Calculated properties

orthorhombic CoLa2O4 by r²SCAN+U -> single-crystal elastic constant C11 214 GPa, single-crystal elastic constant C12 97.9 GPa, single-crystal elastic constant C13 86.4 GPa, single-crystal elastic constant C22 242 GPa, single-crystal elastic constant C23 113 GPa, single-crystal elastic constant C33 177 GPa